Simulation summary

crystal  case  functional  remark  result
a-Si:H with 10 at.% H (H12Si108 model)  one Xe atom, at one cell's bottleneck, in a ring of 12 Si atoms, centred 2.44 Å from the nearest atom of the undisturbed glass, closest contact Xe to Si 2.78 Å  r2SCAN+rVV10  not checked against measurements; a learned potential made the glass; one of the path's saddles is unconfirmed, so the barrier may be too low; a lower path may be missing  energy barrier for permeation from the gas phase to the highest saddle point on the most favourable path through the glass 6.40 eV; migration energy Em (deepest site to the peak of the lowest-barrier path across the glass) 6.59 eV; zero-point energy (ZPE) correction to the energy barrier for permeation 0.02 eV
fluorine substituting for oxygen in amorphous indium gallium zinc oxide (In:Ga:Zn = 1:4:1)  at an O site originally bonded to Ga at 1.82 Å, Ga at 1.83 Å, Zn at 2.02 Å  r²SCAN  a learned potential made the glass; not checked against measurements; one site in one model; it settled at another place or with other bonds; includes a lasting rearrangement of the glass  Fermi level, counted upwards from the conduction band minimum, at which the ion takes two electrons and parts into a neutral O vacancy and a distant ion (charge +1) 0.43 eV